DFT results

## wurtzite Al<sub>0.67</sub>Sc<sub>0.33</sub>N(0001) thin-film capacitor with its top and bottom Pt(111) electrodes shorted together, 8 cation planes thick, ordered alloy with zigzag chains of the rarer cation, fcc Pt strained to fit the film, abrupt single-domain model, with 1/3 H added for each outermost cation at its top interface, polarized toward the top interface, planes counted from the interface that the polarization points away from
r2SCAN+rVV10 results
remark: not checked against measurements
DOS(E<sub>F</sub>) of cation plane 1: 0.021 per eV per cation
DOS(E<sub>F</sub>) of cation plane 2: 0.0027 per eV per cation
DOS(E<sub>F</sub>) of cation plane 3: 0.00032 per eV per cation
DOS(E<sub>F</sub>) of cation plane 4: 7.7e-05 per eV per cation
DOS(E<sub>F</sub>) of cation plane 5: 0.00021 per eV per cation
DOS(E<sub>F</sub>) of cation plane 6: 0.00065 per eV per cation

## polar Pca2_1 Hf<sub>0.5</sub>Zr<sub>0.5</sub>O<sub>2</sub>(001) slab between the (110) faces of two molybdenum electrodes shorted together, 8 cation planes thick, ordered alloy, bcc Mo strained to fit the film, abrupt single-domain model, polarization counted from cubic fluorite, polarized from bottom to top, with one O vacancy in the outermost layer at the bottom interface, one per 79 Å², neutral cell, planes counted from the interface that the polarization points away from
r2SCAN+rVV10 results
remark: not checked against measurements
DOS(E<sub>F</sub>) of cation plane 1: 0.11 per eV per cation
DOS(E<sub>F</sub>) of cation plane 2: 0.0069 per eV per cation
DOS(E<sub>F</sub>) of cation plane 3: 0.00039 per eV per cation
DOS(E<sub>F</sub>) of cation plane 4: 3.3e-05 per eV per cation
DOS(E<sub>F</sub>) of cation plane 5: 5.2e-05 per eV per cation
DOS(E<sub>F</sub>) of cation plane 6: 0.00067 per eV per cation

## polar Pca2_1 Hf<sub>0.5</sub>Zr<sub>0.5</sub>O<sub>2</sub>(111) slab between the (0001) faces of two ruthenium electrodes shorted together, 6 cation planes thick, ordered alloy, at +2% biaxial strain, hcp Ru strained to fit the film, abrupt single-domain model, polarization counted from cubic fluorite, planes counted from the interface that the polarization points away from
r2SCAN+rVV10 results
remark: not checked against measurements
DOS(E<sub>F</sub>) of cation plane 1: 0.10 per eV per cation
DOS(E<sub>F</sub>) of cation plane 2: 0.0065 per eV per cation
DOS(E<sub>F</sub>) of cation plane 3: 0.00031 per eV per cation
DOS(E<sub>F</sub>) of cation plane 4: 0.00042 per eV per cation
DOS(E<sub>F</sub>) of cation plane 5: 0.0074 per eV per cation
DOS(E<sub>F</sub>) of cation plane 6: 0.13 per eV per cation

## shorted SrRuO<sub>3</sub>(001)/PbTiO<sub>3</sub>(001)/SrRuO<sub>3</sub>(001) MFM stack (tetragonal P4mm ferroelectric, SrO electrode termination), 9 cation planes thick, ending in TiO2, cubic perovskite SrRuO3 strained to fit the film, abrupt single-domain model, polarity named as it started, planes counted from the interface that the polarization points away from
r2SCAN+rVV10 results
remark: not checked against measurements; the film lost most of its polarization as it relaxed
DOS(E<sub>F</sub>) of cation plane 1: 0.013 per eV per cation
DOS(E<sub>F</sub>) of cation plane 2: 0.0016 per eV per cation
DOS(E<sub>F</sub>) of cation plane 3: 0.00022 per eV per cation
DOS(E<sub>F</sub>) of cation plane 4: 4.4e-05 per eV per cation
DOS(E<sub>F</sub>) of cation plane 5: 5.2e-05 per eV per cation
DOS(E<sub>F</sub>) of cation plane 6: 4.4e-05 per eV per cation